{"compound": "low-density amorphous InGaZnO4 (5.24 g/cm³)", "system": "O atom (neighbours Ga at 1.85 Å (which has 4 O), Zn at 1.98 Å (4 O), Zn at 2.00 Å (4 O), Zn at 2.29 Å (4 O); 2.15 Å from the defect) at an O vacancy (charge +2; the missing O was bonded to 1 Ga and 2 Zn; nearest metals Zn at 1.9 Å, Zn at 2.0 Å, Ga at 2.2 Å, Zn at 3.3 Å and Ga at 3.5 Å), broadening of 1 eV, energy axis shifted so the ZnO peak matches experiment", "method": "LAK with a full core hole on r2SCAN geometries", "remark": "such values missed their lab check; a learned potential made the glass", "onset of the O K-edge absorption (where the cross-section reaches 0.25 Mb) [eV]": 532.11, "centroid of the O K-edge absorption (over 528 to 548 eV) [eV]": 538.44, "peak energy of the O K-edge absorption (1st of 2 peaks) [eV]": 533.5, "peak energy of the O K-edge absorption (2nd of 2 peaks) [eV]": 542.9}